Task: estimate the r2SCAN-D4//ωB97X-D3(BJ) result for gaseous GaMe2Cl (name: chlorodimethylgallium) (remark: not checked against measurements).
Answer: adiabatic ionization energy 9.16 eV, adiabatic electron affinity 0.52 eV and anion vertical detachment energy 1.51 eV

Task: estimate the r²SCAN result for [100](001) slip in cubic NiSi2 (Fm-3m) (slip between atomic layers 1.39 Å apart, 2% in-plane biaxial compression).
Answer: slip vector length 5.278 Å

Q: What does rev-vdW-DF2 give for a vacancy of Se beside a vacancy of Se in the same plane in free-standing monolayer GeSe (puckered) (remark: the same atoms are lower as another defect; not checked against measurements)?
A: The binding energy (positive if they attract) (between neutral defects) is 0.62 eV.

Task: estimate the RPBE-D3//r2SCAN+rVV10 result for MoO2Cl2 adsorbate on a clean AlN(10-10) substrate (non-dissociative adsorption, θ = 1.08 nm⁻²) (remark: not checked against measurements; partly dissociated, with a bond stretched by over 18%; at best metastable, as a reacted form is lower in r2SCAN+rVV10).
Answer: adsorption energy (negative if bound) -4.23 eV

Task: estimate the scalar-relativistic MP2 result for a pair of neutral Ar and Cu atoms in vacuum (lowest-energy electronic solution found, classical scattering integral over the repulsive part of the pair potential, energy as ECM) (remark: not checked against measurements).
Answer: momentum-transfer cross section (at 100 eV) 3.15 Å², momentum-transfer cross section (at 300 eV) 1.86 Å², momentum-transfer cross section (at 1000 eV) 0.989 Å² and momentum-transfer cross section (at 3000 eV) 0.476 Å²

Q: What does r2SCAN+rVV10 give for one Ta atom on free-standing monolayer h-BN with a 21.8° tilt boundary of pentagons and heptagons, with N-N bonds (at its deepest site)?
A: The height above the sheet's mid-plane is 1.29 Å, the Bader charge of Ta is 1.80 e, the Hirshfeld moment of Ta is 0.92 μB, the net spin moment is 1 μB, the shortest Ta-N distance is 1.94 Å and the shortest Ta-B distance is 2.22 Å.

Task: estimate the rev-vdW-DF2 result for CHOH on Ir(211) (remark: this method missed its lab check).
Answer: formation energy (against CH4(g), H2O(g) and H2(g)) 0.45 eV

Task: estimate the r2SCAN+rVV10 result for a surface O atom (bonded to Si, and to Hf of the adsorbate; 0.3 Å below the adsorbate-free surface's top heavy atom) beside the adsorbed product of the step O-Hf(NEtMe)3* + NH3 → O-Hf(NH2)(NEtMe)2* + HNEtMe (earlier: Hf(NEtMe)4 binds at O-H and loses NEtMe as HNEtMe) on (101) surface of α-cristobalite SiO2 with a single-silanol density of 4.9 nm⁻² (areal coverage of 0.61 per square nanometer) (remark: the product may have lower forms).
Answer: bond length O-Si 1.59 Å and bond length O-Hf (to the adsorbate) 1.98 Å

Q: What does r2SCAN-D4/SMD//B3LYP-D4 give for the aqueous reaction H2O2 + H16Si10 (SMILES [SiH2]1[SiH]2[SiH2][SiH]3[SiH2][SiH]1[SiH2][SiH]([SiH2]2)[SiH2]3) → H2O + H16OSi10 (SMILES O1[SiH2][SiH]2[SiH2][SiH]3[SiH2][SiH]1[SiH2][SiH]([SiH2]2)[SiH2]3) (solutes in molecular (undissociated) form, 1 M in pure water, implicit solvation only) (remark: checked against only a few measurements)?
A: The Gibbs energy of reaction at 25 °C is -453.0 kJ/mol.

Q: What does ωB97M-V//ωB97X-D3(BJ) give for the gas-phase dissociative ionization e⁻ + SiH2MeCl → SiH2Cl + CH3⁺ + 2 e⁻ (remark: not checked against measurements)?
A: The thermochemical threshold energy at 0 K is 13.67 eV.

Task: estimate the HSE06 on r2SCAN+rVV10 geometries result for cubic rocksalt (B1) Zn0.67Mg0.33O with 8.33% strontium substitution on the cation sublattice (fully relaxed, single Zn28Mg16Sr4O48 SQS) (remark: this method missed its lab check).
Answer: calculated band gap (counting any defect levels) 3.5 eV

Task: estimate the LAK on r2SCAN geometries result for an O atom (bonded to 2 Ga and 1 Zn; 2.79 Å from the defect) at an O vacancy holding one H (charge +1; as H on metal; the missing O was bonded to 2 In and 1 Ga; nearest metals Ga at 1.7 Å, In at 2.0 Å, In at 2.4 Å, Ga at 3.3 Å and Zn at 3.8 Å) in a-InGaZnO4 at a low density of 4.75 g/cm³ (remark: such values missed their lab check; a learned potential made the glass).
Answer: quadrupole coupling C_Q of ¹⁷O 5.09 MHz